Simulation summary

MN15-L gives LiCN (Pnma, no. 62) an electron effective mass of 2.03 m_0.
BEEF-vdW gives In<sub>4</sub>RhLa<sub>2</sub>Ge<sub>2</sub> (I4/mmm, no. 139) a density of states within about 0.2 eV of the Fermi energy of 0.475 states/eV per atom.
DFT (PBEsol) predicts that SnTa<sub>2</sub>Se<sub>4</sub> (Imm2, no. 44) has a volume of 23 Å³ per atom.
DFT (r2SCAN) gives Nb3HfO8 (Pmmm) (+1% uniaxial strain along [100]) a cell parameter a of 3.051 Å, a length of lattice vector b of 6.843 Å, a lattice constant c of 6.915 Å, a mass density of 6.731 g/cm³, a mean nearest-neighbour (NN) spacing of 2.032 Å and a minimum distance from Hf to its nearest neighbors of 2.058 Å.
DFT (r2SCAN) gives Bi2OS2 (P21/c) an E<sub>form</sub> of -0.7 eV per atom.
DFT (r2SCAN) gives BeCd<sub>3</sub>Se<sub>4</sub> (R3m, no. 160) a harmonic mean of the directional hole effective masses of 0.303 m_0, an isotropic shear modulus μ (Hill approximation) of 15.87 GPa, a Hill-averaged Young's modulus of 43.40 GPa, a single-crystal elastic constant C11 of 71.08 GPa and a single-crystal elastic constant C12 of 42.57 GPa.
hybrid DFT (HSE06) gives Cd<sub>2</sub>SiGeO<sub>6</sub> (R-3, no. 148) (R-3 order with 100% unlike pairs) a volume of 11 Å³ per atom.
PET-MAD-S 1.6 (machine-learned potential) gives KHSe (P2<sub>1</sub>/m, no. 11) (remark: doubtful: it relaxed to a cell whose proportions differ from the given one's by over 8%) a minimum optical phonon frequency ω<sub>min</sub> at the Γ point (imaginary modes negative) of 47.27 cm-1.
BEEF-vdW gives Ta<sub>2</sub>Sr<sub>3</sub>O<sub>3</sub>S<sub>4</sub> (P6<sub>3</sub>, no. 173) a volume of 21 Å³ per atom.
hybrid DFT (HSE06) predicts that AlGaIr<sub>4</sub>Fe<sub>2</sub> (P4/mmm, no. 123) has a volume of 14 Å³ per atom.
SG4 predicts that Hg<sub>4</sub>RbCsAs<sub>2</sub> (Pmm2, no. 25) has a calculated VBM–CBM gap of 0.0 eV.
DFT (PBEsol) gives Cd<sub>2</sub>Cu<sub>2</sub>Ba<sub>2</sub>Te<sub>5</sub> (P1, no. 1) a volume of 30 Å³ per atom.
DFT (LDA) predicts that In<sub>3</sub>Au<sub>4</sub>Sb (Fmmm, no. 69) has a density of states within about 0.4 eV of the Fermi energy of 0.397 states/eV per atom.
DFT (r2SCAN) predicts that ordered Ta<sub>0.5</sub>Nb<sub>0.5</sub>As (Imm2, no. 44) (remark: without LO-TO splitting) has a maximum zone-center phonon frequency (no LO-TO splitting) of 266 cm-1.
mBEEF gives AlSnGaNi<sub>2</sub> (P2/m, no. 10) a density of states within about 0.4 eV of the Fermi energy of 0.244 states/eV per atom.
DFT (PBEsol) predicts that InS (I4/mmm, no. 139) has a density of states within about 0.2 eV of the Fermi energy of 0.055 states/eV per atom.